Computed values

Q: What does r²SCAN on PBEsol geometries give for Ar randomly substituted for Rh in Rh (Fm$\bar{3}$m) (concentration of 2.9 per 100 host sites)?
A: The rough share of the projected density of states at the Fermi level (on Rh) is 100 % and the rough share of the projected density of states at the Fermi level (on Ar) is 0.0 %.

Q: What does DFT-PBEsol give for randomly distributed C interstitials in CoSi (P2$_1$3) (defect-to-lattice-site ratio 3.1:100, initial spin moments aligned parallel) (remark: the interstitials may not be on their most stable site)?
A: The rough share of the projected density of states at the Fermi level (on Co) is 91 %, the rough share of the projected density of states at the Fermi level (on Si) is 6 % and the rough share of the projected density of states at the Fermi level (on C) is 2 %.

Task: estimate the r²SCAN on PBEsol geometries result for F randomly substituted for Ru in Ru (P6$_3$/mmc) (concentration of 3.1 per 100 host sites) (remark: many defects may have changed form on relaxing).
Answer: rough share of the projected density of states at the Fermi level (on Ru) 99 % and rough share of the projected density of states at the Fermi level (on F) 1 %

Task: estimate the r²SCAN on PBEsol geometries result for Ge randomly substituted for Al in Al (Fm$\bar{3}$m) (concentration of 5.8 per 100 host sites).
Answer: rough share of the projected density of states at the Fermi level (on Al) 87 % and rough share of the projected density of states at the Fermi level (on Ge) 13 %